Calculated properties

monoclinic Fe<sub>2</sub>MnCrZr<sub>2</sub> (C2/m, no. 12) | SevenNet-0 (machine-learned potential) | energy of formation -0.2 eV/atom